Computed values

r2SCAN on rescaled RPBE geometries predicts that Br at a vacancy trap site in Co (cobalt metal) [Fm$\bar{3}$m, no. 225] (FM order, vacancy fraction at its equilibrium value, P_Br$_{2}$ = 1 bar, formation of compound phases not considered) (remark: not checked against measurements; this functional tends to overestimate metals' moments) has a log₁₀ c$_{eq}$ (dissolved Br atoms per host atom, T = 100 °C) of -52.1, a log₁₀ c$_{eq}$ (dissolved Br atoms per host atom, T = 400 °C) of -30.6 and a log₁₀ c$_{eq}$ (dissolved Br atoms per host atom, T = 800 °C) of -20.5.